Calculated properties

Ca3Fe5Sn3O16 (space group Pm), 119Sn Mössbauer spectrum by DFT (r2SCAN) -> mean isomer shift against CaSnO3 or SnO2 0.26 mm/s
C8H13NO3 (space group P-1) by hybrid DFT (HSE06) -> calculated least direct gap 5.71 eV, calculated band gap with spin-orbit coupling 5.53 eV
Pa3Sb4 (space group I-43d) by r2SCAN+rVV10 -> band centre from the Fermi level (filled shells, Sb 5p) -2.85 eV
Cu2YNaSb2 (space group P-3m1) by DFT (r2SCAN) -> mean Bader charge (Na) 0.85 e, mean Bader charge (Y) 1.74 e, mean Bader charge (Cu) -0.28 e, mean Bader charge (Sb) -1.01 e
GaP3O9 (space group Cc) by r2SCAN shifted to the HSE06 gap -> onset of direct absorption at 1 per μm 7.84 eV, calculated onset above band gap 0.58 eV, onset of direct absorption at 10 per μm 8.70 eV, direct absorption at 589 nm 0.00 per μm, efficiency of an ideal solar cell 0.5 μm thick by direct absorption 0.0 %
Pt3Ba4 (space group I-43d) by DFT (r2SCAN) -> mean Bader basin volume (Ba) 27.7 Å³, mean Bader basin volume (Pt) 38.4 Å³
AgPtCa (space group Imma) by DFT (r2SCAN) -> electrons per atom (filled shells, Pt 5d) 9.3, band centre from the Fermi level (filled shells, Pt 5d) -2.92 eV, electrons per atom (filled shells, Ag 4d) 9.8, band centre from the Fermi level (filled shells, Ag 4d) -5.23 eV
Ti2ZnBaO6 (space group C2/c) by DFT (r2SCAN) -> field gradient Vzz (Ba) 17.3 ×10²¹ V/m², field gradient's asymmetry (Ba) 0.03, quadrupole coupling size (Ba) 98.9 MHz, highest NQR line (Ba) 49.5 MHz, field gradient Vzz (Zn) 4.02 ×10²¹ V/m², field gradient's asymmetry (Zn) 0.95
BeBaAsH (space group P4/nmm) by DFT (r2SCAN) -> energy above hull 102 meV/atom, cohesive energy 3.49 eV/atom, density 4.77 g/cm³
HfSc (space group Pmmn) by DFT (r2SCAN) -> states at the Fermi level per eV per atom of its element (Sc 3d) 1.12, states at the Fermi level per eV per atom of its element (Hf 5d) 1.23
Fe2CaBa3O9 (space group P63/mmc) by r2SCAN+U -> volume 13.8 Å³ per atom
IrLaAsF (space group P4/nmm) by DFT (r2SCAN) -> states at Fermi level with spin-orbit coupling 0.14 per eV per atom